Calculated properties

## rocksalt magnesium monoxide, hydrogen–hydrogen defect pair (H(i)–H(i)), charge +1, spin 1/2, about D2h symmetry, nucleus: Mg with 6 O at 2.03 to 2.14 Å, 2.03 Å from the atom with the most spin, mean of 4 alike
HSE06 results
remark: this charge is never the stable one; the isotropic part lacks core polarization
²⁵Mg principal hyperfine coupling constant of smallest magnitude: -1.85 MHz
intermediate-magnitude principal value of the ²⁵Mg hyperfine tensor: -1.90 MHz
largest-magnitude ²⁵Mg A-tensor eigenvalue: -2.96 MHz

## substitutional B at the Co site 4.3 Å below the Co/Si-terminated CoSi(100) surface, B shifts off the site during geometry optimization
r2SCAN+rVV10 on rescaled rev-vdW-DF2 geometries results
remark: the same calculation in rev-vdW-DF2 missed its lab check on pure metals; the slab may have a lower magnetic state; the clean slab may be magnetic
formation energy of substitutional B on the Co site relative to BH3(g) − 3/2 H2(g) and ferromagnetic Co(s): 2.41 eV

## amorphous indium-zinc oxide (1:1 In:Zn), In atom (with a share of the trapped electrons; neighbours O at 2.11, 2.16, 2.16, 2.25 and 2.27 Å; nearest metal In at 2.82 Å; 3.74 Å from the defect) at an O vacancy holding one H (charge -1; as H on metal; the missing O was bonded to 1 In and 3 Zn; nearest metals Zn at 1.8 Å, Zn at 2.1 Å, In at 2.2 Å, Zn at 2.4 Å and Zn at 3.3 Å)
HSE06 ΔSCF on r2SCAN geometries results
remark: not checked against measurements; a learned potential made the glass; it may ionize in a larger cell; metals trap two of the electrons, and in HSE06 such forms are almost never as stable as charge +1; without the cell's charged background, about 0.2 eV higher per unit of positive charge
E_B(In 3d) − ⟨E_B(In 3d, defect-free film)⟩: -0.59 eV

## ZnS (zinc monosulfide) (F-43m, no. 216), (110) antiphase boundary, with a lateral rigid-body shift off the ideal structure, periodically repeated every 30 Å
r2SCAN results
remark: not checked against measurements
theoretical bandgap narrowing: 1.648 eV
valence band edge shift with respect to the perfect crystal: 1.154 eV
CBM shift relative to the perfect crystal: -0.494 eV